AgHgInS3SeZn (P2221) | ensemble Monte Carlo (on r²SCAN's valleys corrected by HSE06) | fall of the electrons' velocity between the field of its maximum and twice that field 28 % | maximum drift velocity of electrons 1.86 10⁷ cm/s | field at which electrons reach 90% of their maximum velocity 26 kV/cm | electron mobility along the field by Monte Carlo 730 cm²/(V s) | field at the electrons' peak velocity 35 kV/cm | mean energy of electrons at 100 kV/cm 1.004 eV
B2O47Si18Zn8 (C2), gap: HSE06, wavelength: 355, thickness: 500 | an independent-particle absorption spectrum (r²SCAN, shifted to HSE06's gap) | computed height of the onset of absorption above the band gap 0.10 eV | refractive index at 355 nm 1.56 | birefringence at 355 nm 0.014
BaPb2 (Pnma) | r2SCAN meta-GGA | net moment 0.00 μB per atom
MgNiO2 (R-3m) | r²SCAN+U, with HSE06's ε∞ | static permittivity 10.4